When cubic CuAl (space group Pm-3m, cubic) (+2.4% biaxial strain in the (001) plane, other dimensions held) is calculated with GGA-PBEsol, the density of states within about 0.2 eV of the Fermi energy is 0.346 states/eV per atom, the average vF is 8.979 10⁵ m/s and the mean in-plane stress σ∥ (positive = tensile) is 4.702 GPa.
We ran rVV10 on monoclinic Pd3TeS3Se2 (space group Cm, monoclinic) and found that its density of states within about 0.2 eV of the Fermi energy is 0.428 states/eV per atom, its G_VRH is 25.91 GPa, its modulus of elasticity (Hill average) is 68.41 GPa and its Voigt-Reuss-Hill Poisson ratio ν_VRH is 0.320.